Na2Ga2SnS6 (Fdd2): calculated and measured properties

Band gap: experiment: 2.29 eV (α, orthorhombic) | calculated: r2SCAN+rVV10 2.28 eV
Density: experiment: 3.073 g/cm³ (α, orthorhombic, X-ray density); 3.052 g/cm³ (α, orthorhombic, X-ray density) | calculated: r2SCAN+rVV10 3.08 g/cm³